DFT results

With r2SCAN+rVV10, we obtain for LuThO3I [P4/nmm] (remark: without LO-TO splitting) a highest phonon wavenumber at q = 0 (without LO–TO splitting) of 593 1/cm.
With r2SCAN+rVV10, we obtain for BeCuThSi2 [I-4m2, #119] a volume of 16.0 Å³/atom.